Calculated properties

Formula & System & Functional & Remark & Coverage-induced shift of the transition-state energy from its clean-surface value, both relative to the gas phase [eV] \\
\hline
elementary step H2* → 2H* on Mo(110) in the presence of 1.8 CH2CHCHCH2* per nm² & in-plane cell area 1.12 nm² & RPBE//rev-vdW-DF2 & the layer has a lower arrangement that the search missed; the clean surface's value is doubtful & 0.05 \\